Within r2SCAN+rVV10, Na<sub>5</sub>AuSe<sub>12</sub> in P2<sub>1</sub> (remark: without LO-TO splitting) is found to have a highest phonon wavenumber at q = 0 (without LO–TO splitting) of 266 cm⁻¹.
Within r2SCAN, of the electrons alone, RbInAl<sub>2</sub>Te<sub>4</sub> in I422 is found to have a birefringence of 0.108 and an optical index n of 2.846.